Calculated properties

| formula | system | method | remark | result |
|---|---|---|---|---|
| α-cristobalite SiO2(101) with 4.9 Q3 silanols (single Si-OH) per nm² | reaction O-SiH3* + H2O2 → O-SiH2(OH)* + H2O (oxidant's insertion; following O-H* + SiH3(NiPr2) → O-SiH3* + HNiPr2; the grafted Si is bonded to one O of the surface), A = 1.63 nm² per surface cell | transition-state theory on r²SCAN+rVV10 | not checked against measurements | log10 r (r in s⁻¹ per free site), from the gas phase at 1 Torr and 100 °C 0.8; log10 r (r in s⁻¹ per free site), from the gas phase at 1 Torr and 200 °C 0.7; log10 r (r in s⁻¹ per free site), from the gas phase at 1 Torr and 300 °C 0.6; log10 r (r in s⁻¹ per free site), from the gas phase at 1 Torr and 400 °C 0.6; log₁₀ of the first-order rate constant for crossing the barrier from an intermediate, in s⁻¹, at 100 °C -7.2; log₁₀ of the first-order rate constant for crossing the barrier from an intermediate, in s⁻¹, at 200 °C -3.4 |
| amorphous InGaZnO4 | O atom (bonded to 1 In and 2 Zn; 3.90 Å from the defect) at interstitial H (charge +1; as a hydroxyl; nearest metals Zn at 2.3 Å, Zn at 2.6 Å, Zn at 2.6 Å, Zn at 2.7 Å and Ga at 2.8 Å) | LAK on r²SCAN geometries | such values missed their lab check; a learned potential made the glass; the sign means little, as η is near 1 | nuclear quadrupole coupling constant C_Q of ¹⁷O 4.21 MHz |
| CCOH(a) → CCO(a) + H(a) on the Ru(0001) facet | - | RPBE//rev-vdW-DF2 | - | forward barrier E_a,fwd, referenced to the adsorbed reactant 1.10 eV |
| gas-phase reaction Mo(MeCp)(CO)(NO) + SiH3OH → MoH(OSiH3)(MeCp)(CO)(NO) | second reactant: a molecular model of a lone silanol, in its smallest model; surface modeled: silica | ωB97M-V//ωB97X-D3(BJ) | not checked against measurements | ΔH‡(298 K) relative to separated reactants on the singlet surface -15.8 kJ mol⁻¹ |
| a-HfO2 slab with 6.7 surface OH per nm² | full inhibitor layer of diethyl sulfide (bound by Et2S → Et2S*), lateral cell area 1.19 nm², 2.5 molecules per square nanometre | r²SCAN+rVV10 | one patch of a glass that a learned potential made; this layer may not form | vacuum-aligned highest occupied level of the slab -4.73 eV; E_CBM − E_vac of the slab -0.57 eV |
| the gas-phase dissociative electron attachment e⁻ + MoOCl4 → MoCl4⁻ + O | - | r²SCAN-D4//ωB97X-D3(BJ) | not checked against measurements | thermochemical threshold at 0 K 2.47 eV |
| amorphous indium-gallium oxide (1:1 In:Ga) | In atom (bonded to 5 O; to 6 O without the defect; 2.60 Å from the defect) at interstitial H (charge +1; as a hydroxyl; nearest metals Ga at 2.4 Å, In at 2.6 Å, In at 2.6 Å, In at 2.9 Å and In at 3.2 Å) | r2SCAN | such values missed their lab check, which had only other elements; a learned potential made the glass | QCC C_Q for In-115 347 MHz; electric-field-gradient (EFG) asymmetry η 0.25 |
| Ag at the bcc Mo Σ5 (210)[001] symmetric tilt GB | Mo-site substitution in the boundary plane, coverage one solute per 0.89 nm² | r2SCAN | this method missed its lab check | solute segregation energy, referenced to a substitutional site in bulk Mo (negative values favour segregation) -0.64 eV |
| a-InGaZnO (In:Ga:Zn = 1:2:1) | O atom (bonded to 1 In, 2 Ga and 1 Zn; 3.10 Å from the defect) at an O vacancy holding one H (charge +1; as H on metal; the missing O was bonded to 1 In, 2 Ga and 1 Zn; nearest metals Ga at 1.8 Å, In at 2.0 Å, Ga at 2.5 Å, Zn at 2.6 Å and Ga at 3.7 Å) | r2SCAN | such values missed their lab check; a learned potential made the glass | nuclear quadrupole coupling constant C_Q of ¹⁷O 1.95 MHz; electric-field-gradient (EFG) asymmetry η 0.59 |
| Si | In_Si-In_Si associate, charge -1, spin 1/2, about D3d symmetry, nucleus: Si with 4 Si at 2.33 to 2.36 Å, 3.92 Å from the atom with the most spin, mean of 12 alike | HSE06 | the isotropic part lacks core polarization | ²⁹Si principal hyperfine coupling constant (smallest in magnitude) 0.38 MHz; ²⁹Si A-tensor principal component of second-largest magnitude 0.43 MHz; ²⁹Si principal hyperfine coupling constant of largest magnitude 0.79 MHz |
| one Ir atom on free-standing pristine monolayer h-BN, at 2% biaxial tension | at the transition state for passing through | r²SCAN+rVV10 | - | ΔE_def(sheet) 11.20 eV |